Crystal, Space group, Case, Method, Average nearest-neighbor distance [Å], Height difference between the highest and lowest nuclei in the film [Å], Shortest interatomic distance d_min [Å]
CoFe3, P4/mmm, "(110) surface, 5.9 Å film", DFT (PBEsol), 2.393, 3.986, 2.355